Formula; Symmetry; Case; Theory; Remark; Energy relative to the P4/mmm order with 22% unlike pairs [meV/atom]
NiPd; P4mm; -; DFT-LDA; doubtful: it includes the strain energy of another functional's geometry; 0.430
ScTiN2; P4/mmm; P4/mmm configuration, 67% heteroatomic pairs; PET-OMat-S (machine-learned potential); -; 10.28